Calculated properties

## monoclinic HfO2, C on the O site adjacent to Sc on the Hf site, charge +3, at a 3-fold site of O, C1 symmetry, local vibrational mode: the 3rd highest of 3
PBEsol at r2SCAN's lattice results
remark: its lab check passed, but had no case like this; may lie within the host's longitudinal optical band
harmonic frequency ω: 803 cm⁻¹